Computed values

r2SCAN+rVV10 run on pristine Si(100) in the p(2×2) asymmetric-dimer structure, band of the C-H stretch of CH2 bonded to C and N (mixed with the symmetric C-H stretch of CH3 bonded to N; the lower in wavenumber of 2 such; 2 modes per cell) at the reacting site after the step Hf(NEtMe)4 → Hf(NEtMe)3* + NEtMe*, A_cell = 1.2 nm² (remark: the product may have lower forms) finished: ω_harm (intensity-weighted mean) = 2911 1/cm, anharmonic frequency (Morse estimate) = 2776 1/cm, ω_harm (D in place of H) = 2124 1/cm
DFT-PBEsol run on α-cristobalite SiO2(101) with 4.9 single silanols per nm², band of the O-Si stretch of SiH3 bonded to O (mixed with the Si-O stretch of O bonded to Hf and Si; symmetric Hf-O stretch of O bonded to Hf and Si; one mode per cell) at the reacting site after the step Hf-O-H* + SiH3(NiPr2) → Hf-O-SiH3* + HNiPr2 (earlier: HfCl4 binds at O-H and loses Cl as HCl, then H2O replaces the grafted group's Cl with OH, releasing HCl (three times)), 1.6 nm² cell (remark: such values missed their lab check in r2SCAN+rVV10; the product may have lower forms) finished: harm. freq. = 1049 1/cm